Calculated properties

K in place of Li at the 180° domain wall on (11-20) in R3c LiNbO3, the Y wall, charge 0, defect at (0.25, 0.25, 0.25) of the non-polar parent's rhombohedral cell, one defect per 82 Å² of wall | r²SCAN+rVV10 (remark: not checked against measurements) | barrier for the wall to step through the defect (easier direction) 0.077 eV | barrier for the wall to step through the defect (harder direction) 0.161 eV | highest overall climb for the wall to pass the defect (easier direction) 0.340 eV | highest overall climb for the wall to pass the defect (harder direction) 0.340 eV | barrier for the same area of wall without the defect 0.212 eV
non-crystalline SiO<sub>2</sub> with 4.1 surface OH groups per square nanometer, reaction [C4H10O2Si]H* + HfCl4 → [C4H10O2Si]HfCl3* + HCl at a full inhibitor layer of butyltrihydroxysilane (bound by Si(nBu)(OH)3 + H* → SiC4H11O2* + H2O; 2.8 per nm²), 1.45 nm² cell | r²SCAN+rVV10 (remark: one patch of a glass that a learned potential made; the slab has a lower form) | Bader charge of the reacting O atom at the transition state -1.48 e | Bader charge of the reacting H atom at the transition state 0.48 e | Bader charge of the reacting Hf atom at the transition state 2.56 e | Bader charge of the reacting Cl atom at the transition state -0.52 e
adsorbed HI + adsorbed Cl → adsorbed HCl + adsorbed I over Mo(110) | rev-vdW-DF2 (remark: this method missed its lab check) | activation barrier from the separately adsorbed reactants 0.21 eV
gaseous BMe(NH2)2, name: diamino(methyl)borane | binary-encounter-Bethe (BEB) theory on Hartree-Fock orbitals with an ωB97M-V threshold (remark: not checked against measurements) | total electron-impact ionization cross section at 70 eV 9.84 Å² | total electron-impact ionization cross section at 100 eV 9.66 Å² | total electron-impact ionization cross section at 200 eV 7.74 Å² | total electron-impact ionization cross section at 500 eV 4.57 Å² | total electron-impact ionization cross section at 1000 eV 2.78 Å²
electron-induced heterolytic cleavage MoH<sub>2</sub>Cl → MoHCl⁺ + H⁻ with isomerization of the cation in the gas phase | r²SCAN-D4//ωB97X-D3(BJ) (remark: not checked against measurements) | thermochemical threshold energy at 0 K 10.13 eV
vacancy-compensated P21/c HfO<sub>2</sub> with 6.25 cation% La and 1.56% of the O sites empty (dopants filling adjacent cation layers in sequence, layer normal along c of the polar phase), stress-free, Hf30La2O63 cell | LDA (remark: not checked against measurements) | shortest edge of the pseudocubic cell 5.091 Å | middle edge of the pseudocubic cell 5.173 Å | longest edge of the pseudocubic cell 5.232 Å
bare W(110) surface, reaction Mo(C6H6)2 → C12H11Mo* + H* (by C-H scission) at a full inhibitor layer of aniline (bound by aniline → C6H6N* + ½ H2; 2.0 per nm²), 1.48 nm² cell | r²SCAN+rVV10 (remark: a spectator ligand has slipped on or left its metal; an unconfirmed saddle; other bonds change too) | Bader charge of the reacting W atom at the transition state 0.49 e | Bader charge of the reacting C atom at the transition state -0.38 e | Bader charge of the reacting H atom at the transition state -0.18 e
HfSiO<sub>4</sub> (amorphous), reaction Si-O + H2O → Si-OH + H-O of one molecule with one Si-O bond, at one 1.62 Å bond picked as typical, with the attacked Si bonded to 4 O, and the leaving O to 2 Si at an angle of 133° to the bond, at the transition state | r²SCAN+rVV10 (remark: a learned potential made the glass) | imaginary wavenumber with the rest of the glass held still 784 cm-1 | distance from the attacked Si to the leaving O 1.93 Å | distance from the attacked Si to the molecule's O 1.81 Å | distance from the molecule's O to the transferred H 1.19 Å | distance from the leaving O to the transferred H 1.24 Å
amorphous Ga-Zn-O with Ga:Zn = 1:1, Zn atom (neighbours O at 1.94, 1.94, 1.98 and 2.15 Å; H at 1.87 Å; nearest metal Ga at 2.98 Å; 1.87 Å from the defect) at interstitial H (charge 0; as H on metal; nearest metals Zn at 1.8 Å, Zn at 1.9 Å, Zn at 3.0 Å, Ga at 3.2 Å and Zn at 3.3 Å) | r2SCAN (remark: a learned potential made the glass; the structure isn't a minimum in HSE06; this form is never the stable one in HSE06) | net s spin on the atom (in its PAW sphere) -0.010 electrons | net p spin on the atom (in its PAW sphere) -0.003 electrons | net d spin on the atom (in its PAW sphere) 0.073 electrons
Si3Ge (P-4m2) with P on 4.17% of the Si sites (1.5×10²¹ cm⁻³), ordered alloy, periodic array of neutral dopants, site beside 4 Si, at the undoped r2SCAN lattice, site symmetry -42m, no spin-orbit coupling | LAK on r²SCAN geometries (remark: not checked against measurements; another form is close in energy, and other methods may prefer it) | number of free electrons per dopant 1
surface-fluorinated β-Ga<sub>2</sub>O<sub>3</sub>(010), 11.6 F nm⁻², reaction Ga(CH3COO)* + F* + CH3COOH(g) → Ga(CH3COO)2* + HF(g) at a top Ga atom (originally bonded to 3 F and 2 O), 1.37 nm² cell | ωB97M-V//r²SCAN+rVV10 (remark: not checked against measurements; a state may be metastable; the surface is metastable, as it has a lower form) | reaction energy of the ligand's uptake -0.70 eV
ZrO<sub>2</sub>:Al,V (6.25 and 6.25 cat%, respectively) in the monoclinic P21/c phase, stress-free, one quasi-random Zr28Al2V2O64 cell | r2SCAN | mean static permittivity (at fixed strain) 21.9 | lowest principal static permittivity (at fixed strain) 16.9 | middle principal static permittivity (at fixed strain) 23.7 | highest principal static permittivity (at fixed strain) 25.1
a-InGaZnO<sub>4</sub>, O atom (of a hydroxyl; neighbours Zn at 2.00 Å (which has 5 O), Zn at 2.07 Å (4 O), In at 2.16 Å (6 O); H at 0.994 Å; 0.99 Å from the defect) at interstitial H (charge +1; as a hydroxyl; nearest metals Zn at 2.3 Å, Zn at 2.4 Å, Zn at 2.5 Å, In at 2.5 Å and In at 2.7 Å), 1 eV broadening, energy scale calibrated to ZnO's measured peak | r²SCAN with half a core hole (remark: not checked against measurements; a learned potential made the glass) | peak cross-section of the O K-edge absorption (1st of 2 peaks) 1.07 Mb | peak cross-section of the O K-edge absorption (2nd of 2 peaks) 1.47 Mb
monoclinic HfO2 in P21/c, interstitial Ru, in its lowest form at each charge | HSE06 (remark: not checked against measurements) | change in formation energy at a hydrostatic volume change of -1.5% (charge 0) 206 meV | change in formation energy at a hydrostatic volume change of +1.5% (charge 0) -189 meV | change in formation energy at -2% biaxial strain in the (001) plane (charge 0) 550 meV | change in formation energy at +2% biaxial strain in the (001) plane (charge 0) -451 meV | change in formation energy at -1% strain under uniaxial stress along [100] (charge 0) 181 meV | change in formation energy at +1% strain under uniaxial stress along [100] (charge 0) -180 meV
bare Cu(111) surface, inhibitor layer of methanesulfonic acid (bound by MeSO3H → CH3SO3* + ½ H2), 1.48 nm² cell | RPBE//r²SCAN+rVV10 (remark: r2SCAN+rVV10 missed its lab check on layers' densities and losses) | reaction energy per added molecule (from 0 to 0.7 per nm²) 0.04 eV | reaction energy per added molecule (from 0.7 to 1.3 per nm²) 0.26 eV | reaction energy per added molecule (from 1.3 to 2 per nm²) 0.06 eV | reaction energy per added molecule (from 2 to 2.7 per nm²) 0.17 eV | reaction energy per added molecule (from 2.7 to 3.4 per nm²) 0.43 eV | reaction energy per added molecule (from 3.4 to 4 per nm²) 0.07 eV
interfacial Mn in the Ir(111)/SiO<sub>2</sub>(0001) coincidence interface (crystalline SiO<sub>2</sub>, α-quartz structure, O-terminated), one solute atom per 0.83 nm², matched at 13:4 surface cells, rotated by 13.9°, SiO2 strained by -0.4% and -0.4% | PBEsol (remark: the same calculation in r2SCAN missed its lab check; an idealized interface, with no sites tried inside the SiO2; the partner has distorted; a lower, rearranged form isn't counted; the fracture surfaces are metastable; the bare oxygen-rich face may have a lower form) | Rice-Wang change in the work of separation per solute atom (negative if embrittling) (solute on the Ir fracture surface) 0.65 eV
AlH<sub>3</sub>(N(CH<sub>3</sub>)<sub>3</sub>)* on Ir(111) | optB88-vdW//rev-vdW-DF2 (remark: the same calculation in rev-vdW-DF2 missed its lab check) | adsorption energy (negative if bound) -4.27 eV | formation energy (against Al(s), CH4(g), NH3(g) and H2(g)) -1.89 eV
gas-phase reaction Te(OtBu)2 + NH3 → Te(NH2)(OtBu) + tBuOH | PBE0-D3(BJ) (remark: not checked against measurements; the barrier from the reactants' complex may be much higher) | activation enthalpy at 298 K (one step, from separated reactants) 77.7 kJ/mol | activation entropy at 298 K and 1 bar (one step, from separated reactants) -154 J/(mol K)
amorphous Si3N4 with 4.3 NH2 and 4.3 NH per nm², carrying the product of Ru(chd)(CO)3 → Ru(chd)(CO)2* + CO, reaction Ru(chd)(CO)2* + H2 → Ru(chd)(CO)2(H2) (which leaves the surface), 1.16 nm² cell, gas at 10 Pa | transition-state theory on ωB97M-V//r²SCAN+rVV10 (remark: not checked against measurements; its edge-sharing tetrahedra may be unusually reactive; one patch of a glass that a learned potential made; the slab has a lower form) | log10 of the net rate per site in s⁻¹, ignoring competing reactions (150 °C) -3.9 | log10 of the net rate per site in s⁻¹, ignoring competing reactions (250 °C) -2.3 | log10 of the net rate per site in s⁻¹, ignoring competing reactions (350 °C) -1.3 | log10 of the net rate per site in s⁻¹, ignoring competing reactions (450 °C) -0.5
gas-phase DEA reaction VBr<sub>3</sub> + e⁻ → VBr<sub>2</sub>⁻ + Br | PBE0-D3(BJ)//ωB97X-D3(BJ) (remark: not checked against measurements) | thermochemical threshold energy at 0 K 1.04 eV
free-standing (101) slab of tetragonal (P42/nmc) ZrO<sub>2</sub> with 6 cation layers, indexed on a 3.6 × 3.6 × 5.2 Å cell, bare, doped with 1 Si for Zr per 45 Å² cell, dopants in the second cation layer | PBEsol on r²SCAN+rVV10 geometries (remark: the same calculation in r2SCAN+rVV10 missed its lab check) | segregation energy from the film's middle (negative if favorable) -0.151 eV per Si
tetragonal (P42/nmc) HfO2 with La on 6.25% of the cation sites, Si on 3.12% of the cation sites and compensating vacancies on 1.56% of the O sites, stress-free, one quasi-random Hf29La2SiO63 cell | r2SCAN (remark: the same calculation in r2SCAN+rVV10 missed its lab check; the tetragonal cell is distorted, and is tetragonal only on average; the cell is held, and may deform if free; linear only in small fields; functionals disagree widely) | mean static permittivity (at fixed strain) 37.1 | lowest principal static permittivity (at fixed strain) 22.4 | middle principal static permittivity (at fixed strain) 36.6 | highest principal static permittivity (at fixed strain) 52.4
the reaction Mo(NH3)Br* → Mo(NH2)Br* + H* on Mo/N-terminated β-Mo2N(001) | r²SCAN+rVV10//rev-vdW-DF2 (remark: the same calculation in rev-vdW-DF2 missed its lab check) | activation barrier from the adsorbed reactant 0.85 eV
monoclinic ordered Hf<sub>0.5</sub>Zr<sub>0.5</sub>O<sub>2</sub> in Pc, O vacancy defect paired with an Al substitutional on Hf (VO–AlHf), polar orthorhombic phase, Hf and Zr in alternate (001) planes, charge +2, spin 1/2, on the O site with 2 Hf and 2 Zr at a mean 2.19 Å, about C1 symmetry, nucleus: Zr with 7 O at 2.01 to 2.36 Å, 2.36 Å from the atom with the most spin | HSE06 (remark: the isotropic part lacks core polarization) | axial ⁹¹Zr hyperfine coupling b (A∥ = a + 2b) -0.67 MHz
the reaction CCHCHCC* → CCHCHC* + C* on Rh(211) | rev-vdW-DF2 (remark: this method missed its lab check) | activation barrier from the adsorbed reactant 1.31 eV
an isolated pair of neutral B and Co atoms, lowest electronic state found, head-on collision, by centre-of-mass energy | scalar-relativistic ωB97M-V (remark: not checked against measurements) | distance of closest approach (at 1000 eV) 0.315 Å | distance of closest approach (at 3000 eV) 0.1939 Å
amorphous Si<sub>2</sub>N<sub>2</sub>O slab bearing NH<sub>2</sub> (1.7 nm⁻²), OH (3.4 nm⁻²) and NH (3.4 nm⁻²), reaction N-H* + PH2(tBu) → N-PH(tBu)* + H2 (PH2(tBu) = (tert-butyl)phosphine), 1.18 nm² cell, gas at 10 Pa | transition-state theory on optB88-vdW//r²SCAN+rVV10 (remark: r2SCAN+rVV10 missed its lab check on sticking probabilities; its edge-sharing tetrahedra may be unusually reactive; one patch of a glass that a learned potential made; the slab has a lower form; with estimated vibrations) | log10 of the rate constant of the reaction from the adsorbed state in s⁻¹ (250 °C) -9.9
Mo(110) under a methylated silica monolayer that faces it with 4 hydroxyl groups per Si8O12 cell, a model of a low-k dielectric | r²SCAN+rVV10 (remark: an idealized interface) | shortest Mo-H distance 2.63 Å | shortest Mo-O distance 2.25 Å | shortest Mo-Si distance 3.65 Å | work function including the monolayer's own dipole 2.75 eV | Bader charge of the monolayer per cell -0.33 e
W(001)/o-Hf<sub>0.5</sub>Zr<sub>0.5</sub>O<sub>2</sub>/W(001) heterostructure with excess O at an areal density of 6.0 nm⁻², added Al atom (bonded to 4 O at 1.80 to 1.85 Å; 3.1 Å into the orthorhombic Hf0.5Zr0.5O2 from the electrode's outer plane that the polarization points towards) at Al on Zr's site (3.1 Å into the orthorhombic Hf0.5Zr0.5O2 from the electrode's outer plane that the polarization points towards) in a stack | r²SCAN ΔSCF (remark: atoms' shifts narrowly missed their lab check; one small model of the interface; the stack has a lower, rebuilt form; the oxide's binding energies are probably too high) | core-level Al 2p binding energy (from the Fermi level, calibrated to one measured line) 74.70 eV
CH<sub>3</sub>C(CH)O* + O* -> CH<sub>3</sub>C(C)O* + OH* on Ni (111) | rev-vdW-DF2 (remark: not checked against measurements) | reaction energy (each species adsorbed separately) 0.21 eV
gaseous bis(cyclopentadienyl)dimethyltitanium (TiCp2Me2), Ti atom (bonded to 12 C), isolated molecule | HSE06 ΔSCF on r²SCAN+rVV10 geometries (remark: less sure for a transition metal in a compound) | core-level Ti 2p3/2 binding-energy shift (relative to Ti bonded to 4 Cl in gaseous TiCl4) -4.25 eV
the 180° domain wall on (31-40) in wurtzite BN, an IDB* with a kink every 3½ cells, whose step moves those kinks, at -4% biaxial strain across the polar axis | r2SCAN (remark: not checked against measurements) | wall energy 1055.7 mJ/m² | barrier for the whole wall to move one step 510.9 mJ/m² | change in polarization across the wall 455.0 μC/cm²